DFT results

* NiCr₆Na₆O₁₄ (R3̄, #148): PBE+U cell parameter a 7.976 angstrom, c 16.18 angstrom
* NiTiGe₃ (Cmmm, #65): PBE cell parameter a 4.110 angstrom, unit-cell edge length b 20.84 angstrom, c 3.852 angstrom